| Formula | Case | Method | Remark | Result |
|---|---|---|---|---|
| Ge(100)-(2×1), with one H on each dimer atom | etch step (*Ge)2(*GeH)Ge• + COF2(g) → (*Ge)2(*GeH)GeF + COF(g) (the dangling bond taking F from COF2), 1.28 nm² cell | rev-vdW-DF2//r²SCAN+rVV10 | r2SCAN+rVV10 missed its lab check on barriers; semilocal DFT tends to lower or remove radicals' barriers | activation energy Ea with respect to the adsorbed reactant state 1.05 eV; barrier height relative to the separated reactants 0.85 eV; backward barrier from the surface-bound products 0.62 eV; overall activation barrier including desorption (largest uphill energy difference from any state to a later one) 1.05 eV |
| α-cristobalite SiO₂(101) with a surface F concentration of 4.9 × 10¹⁴ atoms/cm² | etch step (*O)SiF3 + HF(g) + NH3(g) → *OH + NH3(g) + SiF4(g) (HF breaking the last Si-O back bond, with NH3 as the proton's relay; once the site has reacted with 2 HF), 1.63 nm² slab model | HSE06-D3(BJ)//r²SCAN+rVV10 with a ωB97M-V cluster correction | r2SCAN+rVV10 missed its lab check on barriers; a barrierless path may exist; a higher saddle may lie on the way; the saddle covers only a later part of the step | ΔE‡ relative to the initial state of the path 0.49 eV; barrier height relative to the separated reactants -1.15 eV; overall activation barrier including desorption (largest uphill energy difference from any state to a later one) 1.47 eV |
| hydrogen-terminated silicon (110) with one Si-H bond per top-layer atom | etch step (*Si)(*SiH)2Si• + XeF2(g) → (*Si)(*SiH)2SiF + XeF(g) (the dangling bond taking F from XeF2), 1.25 nm² slab model | r²SCAN+rVV10 | this method missed its lab check on barriers; a barrierless path may exist; semilocal DFT tends to lower or remove radicals' barriers | activation energy Ea with respect to the adsorbed reactant state 0.02 eV; barrier height relative to the separated reactants -0.28 eV |
| β-Si3N4(0001) with 6.0 NH2 and 6.0 NH per nm² | etch step (*N)2(*NH)SiBr + HF(g) + H2O(g) → (*N)2(*NH)SiF + HBr(g) + H2O(g) (HF replacing Br, with H2O as the proton's relay), 1.50 nm² cell | rev-vdW-DF2//r²SCAN+rVV10 | r2SCAN+rVV10 missed its lab check on barriers; a higher saddle may lie on the way; a proton is already shared or passed in the adsorbed state; the saddle covers only part of the step | activation energy Ea with respect to the adsorbed reactant state 1.69 eV |